Calculated properties

At the PBEsol+DMFT level, TaPdGe [P63mc] shows a largest lasting moment of a d shell in the paramagnet of 0.000 μB, a largest instantaneous moment of a d shell of 0.803 μB and a mass enhancement of the quasiparticles of 1.008.

According to PBEsol+DMFT, Heusler Co2FeSn has a largest lasting moment of a d shell in the paramagnet of 2.643 μB and a largest instantaneous moment of a d shell of 2.810 μB.

According to PBEsol+DMFT, Cu2PtNi [Pmmm] has a largest lasting moment of a d shell in the paramagnet of 0.397 μB, a largest instantaneous moment of a d shell of 1.009 μB and a mass enhancement of the quasiparticles of 1.744.

At the PBEsol+DMFT level, MoPt3 [Pmmn] shows a largest lasting moment of a d shell in the paramagnet of 0.176 μB, a largest instantaneous moment of a d shell of 1.794 μB and a mass enhancement of the quasiparticles of 1.079.

According to PBEsol+DMFT, D03 Fe3Ga has a largest lasting moment of a d shell in the paramagnet of 2.354 μB and a largest instantaneous moment of a d shell of 2.631 μB.

According to PBEsol+DMFT, ZnVF6 [R-3m] has a largest lasting moment of a d shell in the paramagnet of 1.020 μB and a largest instantaneous moment of a d shell of 1.421 μB.

According to PBEsol+DMFT, NbVN2 [P3m1] (at the lattice parameters of NbAlN2) has a largest lasting moment of a d shell in the paramagnet of 0.435 μB, a largest instantaneous moment of a d shell of 1.801 μB and a mass enhancement of the quasiparticles of 1.375.

At the PBEsol+DMFT level, praseodymium orthochromite [R-3c] shows a largest lasting moment of a d shell in the paramagnet of 2.864 μB and a largest instantaneous moment of a d shell of 3.015 μB.

At the PBEsol+DMFT level, Y2FeZnC [P4/mmm] (uniaxial [110] strain of +1.2%) shows a largest lasting moment of a d shell in the paramagnet of 0.372 μB, a largest instantaneous moment of a d shell of 1.827 μB and a mass enhancement of the quasiparticles of 1.342.

At the PBEsol+DMFT level, ZrTiZn10 [C2/m] shows a largest lasting moment of a d shell in the paramagnet of 0.399 μB, a largest instantaneous moment of a d shell of 1.828 μB and a mass enhancement of the quasiparticles of 1.156.

According to PBEsol+DMFT, BaMnSi [P4/nmm] has a largest lasting moment of a d shell in the paramagnet of 3.122 μB and a largest instantaneous moment of a d shell of 3.370 μB.

At the PBEsol+DMFT level, eta-trimanganese dinitride [I4/mmm] (uniaxial [001] strain of -0.8%) shows a largest lasting moment of a d shell in the paramagnet of 4.181 μB and a largest instantaneous moment of a d shell of 4.289 μB.

According to PBEsol+DMFT, Zr2VS2Se4 [P3m1] has a largest lasting moment of a d shell in the paramagnet of 1.202 μB, a largest instantaneous moment of a d shell of 2.033 μB and a mass enhancement of the quasiparticles of 2.135.

According to PBEsol+DMFT, MoSeTe [P-3m1] has a largest lasting moment of a d shell in the paramagnet of 0.152 μB, a largest instantaneous moment of a d shell of 1.849 μB and a mass enhancement of the quasiparticles of 1.168.

At the PBEsol+DMFT level, CoPt2Ni [P4/mmm] shows a largest lasting moment of a d shell in the paramagnet of 1.595 μB, a largest instantaneous moment of a d shell of 1.917 μB and a mass enhancement of the quasiparticles of 3.089.

At the PBEsol+DMFT level, ZrFe4Co [R3m] shows a largest lasting moment of a d shell in the paramagnet of 2.570 μB and a largest instantaneous moment of a d shell of 2.791 μB.